Calculated properties

CsLiI$_{2}$ (cesium lithium iodide) [P$\bar{3}$m1, #164] | DFT-PBE | minimum optical phonon frequency ω$_{min}$ at the Γ point (imaginary modes negative): -57.85 cm^-1 | mean clamped-ion dielectric constant: 3.397 | directionally averaged long-wavelength refractive index: 1.843 | optical anisotropy Δn (n$_{e}$ − n$_{o}$): 0.049
O3-type sodium chromium disulfide [R$\bar{3}$m, #166] | PET-OMat-S (machine-learned potential) | minimum optical phonon frequency ω$_{min}$ at the Γ point (imaginary modes negative): 133.7 cm^-1
B2 AlPd, under uniaxial strain of -1.6% in the [110] direction | DFT-PBEsol | minimum optical phonon frequency ω$_{min}$ at the Γ point (imaginary modes negative): 230.7 cm^-1
CdZnO$_{2}$ (cadmium zinc oxide) [P3m1, #156], under uniaxial strain of -2% in the [0001] direction | SevenNet-l3i5 (machine-learned potential) | minimum optical phonon frequency ω$_{min}$ at the Γ point (imaginary modes negative): 37.77 cm^-1
LuYO$_{3}$ (lutetium yttrium oxide) [P3m1, #156] | DFT-PBEsol | minimum optical phonon frequency ω$_{min}$ at the Γ point (imaginary modes negative): 122.8 cm^-1 | mean clamped-ion dielectric constant: 4.441 | directionally averaged long-wavelength refractive index: 2.107 | optical anisotropy Δn (n$_{e}$ − n$_{o}$): -0.036
HfWCSn [R3m, #160] | MACE-MPA-0 (machine-learned potential) | minimum optical phonon frequency ω$_{min}$ at the Γ point (imaginary modes negative): 71.64 cm^-1
InGaSe2, sheet | PBE+D3(BJ) | minimum optical phonon frequency ω$_{min}$ at the Γ point (imaginary modes negative): 43.71 cm^-1
hexagonal lithium peroxide, under uniaxial strain of -0.5% in the [11$\bar{2}$0] direction | DFT-PBEsol | minimum optical phonon frequency ω$_{min}$ at the Γ point (imaginary modes negative): 133.3 cm^-1 | mean clamped-ion dielectric constant: 3.211 | directionally averaged long-wavelength refractive index: 1.792
beta-silicon nitride, (0001) in-plane biaxial strain of -1.2% | MACE-MPA-0+D3(BJ) (machine-learned potential) | minimum optical phonon frequency ω$_{min}$ at the Γ point (imaginary modes negative): 161.2 cm^-1
Ba2TiNbO6 [P4/mmm] | SevenNet-l3i5 (machine-learned potential) | minimum optical phonon frequency ω$_{min}$ at the Γ point (imaginary modes negative): -85.47 cm^-1
HgMnSi [F-43m], on the lattice of AuMnSi | DFT-PBE | minimum optical phonon frequency ω$_{min}$ at the Γ point (imaginary modes negative): 195.2 cm^-1
YPtSb (yttrium platinum antimonide) [F$\bar{4}$3m, #216], (001) in-plane biaxial strain of -2% | DFT-PBEsol | minimum optical phonon frequency ω$_{min}$ at the Γ point (imaginary modes negative): 135.5 cm^-1